Calculated properties

A neutral Hf interstitial (Hf_i) in ordered Zr1.5Hf1.5N4 in Imm2 (periodic cell with 28 atoms) was studied in GGA-PBE, where its largest atomic shift in the host crystal equals 1.513 Å.
Within GGA-PBE, a neutral Si interstitial in SnSi7C8 in Pm (32-atom cell) is found to have a largest atomic shift in the host crystal of 0.653 Å.
Within r²SCAN, a neutral As interstitial (As_i) in InGa6As2Sb5 in R3m (periodic cell with 42 atoms) is found to have a largest atomic shift in the host crystal of 1.537 Å.
Within r²SCAN, a neutral Cu interstitial (Cu_i) in chalcopyrite copper thiogallate in I-42d (periodic cell with 32 atoms) is found to have a largest atomic shift in the host crystal of 0.203 Å.